Calculated properties

trigonal KBa2RuNb2O9 (P-3m1, trigonal), (11-22) surface plane; r²SCAN; surface energy: 1.3 J/m²
tetragonal Zn2SiO4 (P4_122, tetragonal), (112) surface plane; r²SCAN; surface energy: 1.3 J/m²
rhombohedral Ta2Mn3Co (R-3m, rhombohedral), (11-23) surface plane; r²SCAN; surface energy: 2.7 J/m²
monoclinic La4Fe6O15 (Cm, monoclinic), (111) surface plane; r²SCAN (remark: may be polar); surface energy: 1.1 J/m²
VMo (Fd-3m), (111) surface; r²SCAN; surface energy: 3.2 J/m²
cubic As2Te3 (Ia-3, cubic), (100) surface plane; r2SCAN+D4; surface energy: 0.3 J/m²
monoclinic Zn2Ti3O8 (P2_1/c, monoclinic), (031) surface plane; r²SCAN; surface energy: 0.8 J/m²
monoclinic V3O7 (C2/c, monoclinic), (11-1) surface plane; r²SCAN; surface energy: 0.4 J/m²
rhombohedral LiMgH3 (R3c, rhombohedral), (21-31) surface plane; r²SCAN; surface energy: 0.7 J/m²
orthorhombic CuNi3O6 (Cmmm, orthorhombic), (100) surface plane; r²SCAN; surface energy: 1.5 J/m²
B4C (Cc), (011) surface; r²SCAN (remark: may be polar); surface energy: 3.4 J/m²
CsCN (R3m), (11-20) surface; r²SCAN; surface energy: 0.1 J/m²
orthorhombic MgScZrN3 (Imm2, orthorhombic), (105) surface plane; r²SCAN; surface energy: 1.5 J/m²
tetragonal InVO4 (I4_1/a, tetragonal), (101) surface plane; r²SCAN; surface energy: 0.9 J/m²
tetragonal Cu2GeSb2S6 (I-42m, tetragonal), (103) surface plane; r2SCAN+rVV10 (remark: perhaps lowered by a distortion); surface energy: 0.5 J/m²
trigonal Co15Ni2Pd (P-31m, trigonal), (11-20) surface plane; r²SCAN; surface energy: 2.5 J/m²
tetragonal PbTi13N13 (P4/nmm, tetragonal), (001) surface plane; r²SCAN; surface energy: 0.3 J/m²
monoclinic Th2HfO6 (P2/c, monoclinic), (21-1) surface plane; r²SCAN; surface energy: 1.0 J/m²
tetragonal Y2CoN2 (I4/mmm, tetragonal), (001) surface plane; GGA-PBEsol; surface energy: 1.6 J/m²
triclinic Co3NiAlSi3 (P1, triclinic), (010) surface plane, no spin; r²SCAN; surface energy: 2.0 J/m²
rhombohedral CeBi3Ir4O14 (R-3m, rhombohedral), (02-21) surface plane; r²SCAN; surface energy: 1.2 J/m²
tetragonal NaInSnO4 (P4_122, tetragonal), (110) surface plane; r²SCAN; surface energy: 1.0 J/m²
cubic ordered Mg3Sb1.5P0.5 (Ia-3, cubic), (110) surface plane; r2SCAN+rVV10; surface energy: 0.7 J/m²
Lu2Ta3ReRu9Sn5 (I-4m2), (118) surface; r²SCAN; surface energy: 2.2 J/m²